{"formula": "Os", "sg": "P63/mmc", "case": "N trapped at a vacancy, N next to 3 Os", "xc": "DFT (r2SCAN)", "remark": "not checked against measurements", "binding energy of interstitial N to the vacancy (positive if they attract, without zero-point energy) [eV]": 2.19, "binding energy of interstitial N to the vacancy (positive if they attract, with zero-point energy) [eV]": 2.24}
{"formula": "PtAl2", "sg": "Fm-3m", "case": "N trapped at a vacancy of Pt, N next to 4 Al", "xc": "r2SCAN+rVV10 on rescaled r2SCAN geometries", "remark": "not checked against measurements; the lowest interstitial has a host atom off its site, which may take a high barrier to reach; in the undisturbed crystal it would dissolve less, bind to vacancies much more strongly and perhaps move faster", "binding energy of interstitial N to the vacancy (positive if they attract, without zero-point energy) [eV]": 1.79, "binding energy of interstitial N to the vacancy (positive if they attract, with zero-point energy from r2SCAN) [eV]": 1.80}